DFT results

Task: estimate the r2SCAN+rVV10 result for BaSn5Te6 (space group C2/m).
Answer: m_e* (3° from [10−1]) 0.084 m_0, m_e* (3° from [101]) 0.34 m_0 and b-axis electron effective mass 0.37 m_0

Task: estimate the r2SCAN result for BaGeReO6 (space group #149).
Answer: effective mass of electrons in the (001) plane 3.2 m_0 and electron effective mass m_e* along the c direction 31 m_0

Task: estimate the r2SCAN+rVV10 result for BiSbF8 (space group P21/m).
Answer: electron effective mass in a direction tilted 2 degrees from the c axis 0.59 m_0, b-axis electron effective mass 1.0 m_0 and conduction-band effective mass 2° off the bc-plane normal 1.3 m_0

Task: estimate the r2SCAN+U+rVV10 result for CrF3 (space group C2/m).
Answer: b-axis electron effective mass 3.4 m_0, effective mass m_n* for electrons 2° away from the a axis 3.9 m_0 and effective electron mass at 2° to the ab-plane normal 10 m_0

Q: What does r2SCAN+U give for Sr2MnTiO6 (space group #123)?
A: The effective mass of electrons in the (001) plane is 0.27 m_0.

Task: estimate the r2SCAN result for CsCuF4 (space group #140).
Answer: effective mass of electrons in the (001) plane 19 m_0 and electron effective mass m_e* along the c direction 6.3 m_0

Q: What does r2SCAN+rVV10 give for CsPbAsCl6 (space group #149)?
A: The effective mass of electrons in the (001) plane is 0.95 m_0 and the electron effective mass m_e* along the c direction is 1.8 m_0.

Task: estimate the r2SCAN+rVV10 result for Cs2PbI3Cl (space group Immm).
Answer: b-axis electron effective mass 0.076 m_0 and electron effective mass m_e* along the a direction 1.1 m_0